First-principles data

Crystal, System, Theory, Remark, log10 of the uptake rate ratio of W(110) to SiO2 at 150 °C, log10 of the uptake rate ratio of W(110) to SiO2 at 250 °C, log10 of the uptake rate ratio of W(110) to SiO2 at 350 °C
bare W(110) vs. a-SiO2 (4.1 OH/nm²), "initial uptake of tris(dimethylamino)silane after the inhibitor aniline (100 Pa; a layer with a one-molecule gap in each cell wherever it stays), precursor at 10 Pa", transition-state theory on rev-vdW-DF2//r2SCAN+rVV10 (no better than guessing on published processes), "this method missed its lab check on sticking probabilities; first steps on ideal surfaces, not a film's selectivity; one patch of a glass that a learned potential made; the slab has a lower form; this approach missed its lab check on selectivity; uptake on W(110) is rough", 2.9, 3.8, 4.4